Calculated properties

According to vdW-DF-cx, orthorhombic NdFeO$_3$ in Pnma, orthorhombic (remark: 4f moments left out) has a spin moment of Fe of 3.52 μB. In experiments on it, the ordered moment is 4.57 μB (orthorhombic perovskite, powder, for Fe, neutron diffraction). At the AM05 level, EuO in Fm-3m shows a spin moment of Eu of 6.51 μB. Experiment gives it an ordered moment of 6.9 μB (rock salt, for Eu).